Calculations on SmPd2Al3 (space group P6/mmm) with derived from our DFT code (r2SCAN), and from the RPA on the lowest face (on RPBE's orbitals, with r2SCAN's relaxation) yield a shear modulus × atomic spacing / surface energy (RPA) of 10.5.
Calculations on AlB2-type ScB2 with derived from our DFT code (r2SCAN), and from the RPA on the lowest face (on RPBE's orbitals, with r2SCAN's relaxation) yield a shear modulus × atomic spacing / surface energy (RPA) of 16.9.
With derived from our DFT code (r2SCAN), and from the RPA on the lowest face (on RPBE's orbitals, with r2SCAN's relaxation), we obtain for CrB-type NbB (space group Cmcm) a shear modulus × atomic spacing / surface energy (RPA) of 13.7.
With derived from our DFT code (r2SCAN), and from the RPA on the lowest face (on RPBE's orbitals, with r2SCAN's relaxation), we obtain for ScZr2Sb (space group Cmcm) a shear modulus × atomic spacing / surface energy (RPA) of 11.7.
With derived from our DFT code (r2SCAN), and from the RPA on the lowest face (on RPBE's orbitals, with r2SCAN's relaxation), we obtain for PdAl (space group P213) a shear modulus × atomic spacing / surface energy (RPA) of 10.3.
With derived from VASP (r2SCAN), and from the RPA on the lowest face (on RPBE's orbitals, with r2SCAN's relaxation), we obtain for CsCl-type LiAg (space group Pm-3m) a shear modulus × atomic spacing / surface energy (RPA) of 4.3.